DFT results

crystal & symmetry & system & theory & nitrogen-14 hyperfine interaction tensor eigenvalue closest to zero [MHz] & ¹⁴N HFC principal value A$_{ii}$ (second largest in magnitude) [MHz] & principal ¹⁴N hyperfine coupling constant of largest magnitude [MHz] & core spin-polarisation contribution to the ¹⁴N Fermi contact term [MHz] \\
\hline
beta-Si3N4 & P63/m & interstitial Ta, charge 0, spin 1/2, about S6 symmetry, nucleus: N with 3 Si at 1.75 to 1.76 Å and 1 Ta at 2.44 Å, 2.44 Å from the atom with the most spin, mean of 6 alike & HSE06 hybrid DFT & -0.69 & -1.16 & -1.33 & 0.03 \\
Si2N2O & Cmc21 & Fe on Si's site, charge -1, spin 5/2, about C1 symmetry, nucleus: N with 2 Si at 1.67 to 1.68 Å and 1 Fe at 1.91 Å, 1.91 Å from the atom with the most spin & HSE06 hybrid DFT & 3.95 & 5.59 & 7.32 & -1.46 \\
wurtzite AlN & P63mc & interstitial C, charge +1, spin 1/2, about Cs symmetry, nucleus: N with 4 Al at 1.86 to 1.91 Å, 3.73 Å from the atom with the most spin, mean of 2 alike & HSE06 hybrid DFT & 2.98 & 3.02 & 5.71 & -0.70 \\
wurtzite GaN & P6$_{3}$mc & V$_{\mathrm{Ga}}$-V$_{\mathrm{N}}$ pair, charge -1, spin 1/2, about C1 symmetry, nucleus: N with 3 Ga at 1.92 to 1.93 Å, with the most spin & HSE06 hybrid DFT & -1.34 & -1.40 & 114 & -39.1 \\